Crystal  System  Method  Remark  Result
bare Al(111)  ordered monolayer of the thiol C18H38S (R-SH → RS* + ½ H2, R = octadecyl), 3.63 molecules per nm², 1 per cell  optB88-vdW on rev-vdW-DF2 geometries  not checked against measurements; a thicker slab binds a little more weakly  energy of reaction per attached molecule starting from the unfunctionalised substrate and the gas (negative if downhill) -3.33 eV
uncovered (10-10) surface of hexagonal wurtzite-type ZnO  ordered monolayer of the carboxylic acid C19H38O2 (R-COOH → RCOO* + H*, R = octadecyl, H* on a surface anion), packing density 3.98 molecules/nm², 2 per supercell  rev-vdW-DF2  not checked against measurements  energy of reaction per attached molecule starting from the unfunctionalised substrate and the gas (negative if downhill) -3.51 eV; area-normalized reaction energy with respect to the uncoated substrate and the vapor (negative values favorable) -14.0 eV/nm²
pristine (111) facet of Ag  ordered monolayer of the amine C4H11N (R-NH2 → RNH2*, R = butyl), packing density 4.63 molecules/nm², 1 per supercell  r²SCAN+rVV10 on rev-vdW-DF2 geometries  not checked against measurements  energy of reaction per attached molecule starting from the unfunctionalised substrate and the gas (negative if downhill) -0.78 eV; work function of the bare surface 4.53 eV
uncovered (110) surface of TiO2 with the rutile structure  ordered monolayer of the amine C10H6F17N (R-NH2 → RNH2*, R = 1H,1H,2H,2H-perfluorodecyl), packing density 3.49 molecules/nm², 2 per supercell  rev-vdW-DF2  not checked against measurements; sensitive to the slab's thickness  energy of reaction per attached molecule starting from the unfunctionalised substrate and the gas (negative if downhill) -1.81 eV; area-normalized reaction energy with respect to the uncoated substrate and the vapor (negative values favorable) -6.3 eV/nm²